* Ru(0001), with a full layer of H in fcc hollows, C atom (in C6H12; bonded to 3 H and C; one of 2 alike) of reacted 3-hexyne (turned into C6H11 (with H from the slab, on H and Ru)), coverage 0.99 per nm²: r²SCAN on r²SCAN+rVV10 geometries (remark: other products may be lower) Bader charge on C in the ground state -0.01 e, Bader charge of C with the core hole (hole charge included) -1.10 e, adsorbate's uptake of Bader electrons in response to core ionisation (overstates the charge transfer) 0.46